We ran rev-vdW-DF2//r²SCAN+rVV10 on the reaction O-H* + MoCl5 → O-MoCl4* + HCl at a full inhibitor layer of (dimethylamino)trimethylsilane (bound by SiMe3(NMe2) + H* → SiC3H9* + C2H7N; 2.7 per nm²) on Mo native oxide, modeled as a-MoO3 with 4.1 OH/nm² (cell footprint 1.46 nm²) (remark: not checked against measurements; a product has no bond to the surface, and might desorb; a surface atom is drawn up, over an unknown barrier; an electron may have moved between the precursor and the surface; its electronic state is in doubt; may be too low, as electrons probably enter the slab's coarsely sampled conduction band; one patch of a glass that a learned potential made) and found that its ΔE, separated reactants → separated products is -0.75 eV.
When the reaction C4H9S* → C4H8 + SH* at a full inhibitor layer of butanethiol (bound by BuSH → C4H9S* + ½ H2; 5.4 per nm²) on clean Pt(111) (cell footprint 1.67 nm²) is calculated with rev-vdW-DF2//r²SCAN+rVV10 (remark: r2SCAN+rVV10 missed its lab check on layers' densities and losses; the reference surface relaxed to a lower form), the reaction energy with products at infinite separation is 1.11 eV.